formula	space group	functional	result
KNaRhH5	Pmm2	r²SCAN	ρ 2.69 g/cm3; cohesive energy Ec 2.72 eV/atom
KCO3	P21/c	r²SCAN	ρ 2.09 g/cm3; cohesive energy Ec 4.93 eV/atom
LiRuPtGe	Pnma	GGA-PBEsol	ρ 12.16 g/cm3; Fermi-level density of states 0.30 per eV per atom
SnNb2O6	P-31m	r²SCAN+rVV10	ρ 5.39 g/cm3; cohesive energy Ec 6.32 eV/atom